Simulation summary

crystal & symmetry & case & method & remark & result \\
\hline
GdCu3Ga7 & R-3c & - & PBE+U & - & largest atomic spin magnetic moment 6.920 μ_B \\
Cu4SbAs & P4mm, No. 99 & uniaxial strain ε = +1% along [100] & PBEsol & - & c 5.927 Å; ρ 8.386 g/cm³; mean distance to the closest neighbouring atom 2.503 Å; minimum first-shell distance around As 2.520 Å; longest center-to-vertex distance in the As coordination polyhedron 2.746 Å; average Poisson strain -0.297 % \\
Mn3NCl3 & Pm-3m, No. 221 & - & PW91+U & - & cell volume per atom 18.3 A^3/atom \\
1T-HfS2 & P-3m1 & -3% biaxial strain in the (0001) plane & PET-MAD-S 1.6+D3(BJ) (machine-learned potential) & - & cell volume per atom 21.4 A^3/atom \\
Lu4PO4Cl & C2/m, No. 12 & - & PBE & - & computed minimum direct energy gap 0.587 eV \\
FeCoNi2Si8 & Cm, No. 8 & - & PBE & - & ρ 4.854 g/cm³; mean distance to the closest neighbouring atom 2.310 Å; lattice parameter along the a axis 12.63 Å; b 3.812 Å; c 6.595 Å; conventional unit-cell parameter β 100.1 deg \\
Pt3TeSSe4 & - & 2D form, uniaxial Δa/a0 = -0.8%, with a the shortest lattice vector & PBE & doubtful & ionization energy 5.62 eV \\
CdZn2O3 & I-4m2, No. 119 & (001) biaxial strain, ε = +0.75% & LDA & - & ΔE vs. the undeformed cell 0.347 meV per atom; avg. in-plane stress (+ = tension) 0.593 GPa \\
Al4TeSe2S & P3m1, No. 156 & ε_biax = +1.5% in the (0001) plane, all other strains zero & PBE0 & - & computed band-gap energy 2.30 eV \\
BaHfPCl & R3m, No. 160 & - & PBE & - & computed band-gap energy 0.00 eV \\
GeSi6 & R3m, No. 160 & applied [11-20]–[1-100] shear of +4.5% & SevenNet-0 (machine-learned potential) & - & ΔE vs. the undeformed cell 5.904 meV per atom; stress in shear 1.975 GPa \\
SnGe3Si2N8 & Pm & +2% biaxial strain in the (001) plane & PBEsol & - & electron effective mass m* 0.29 m₀ \\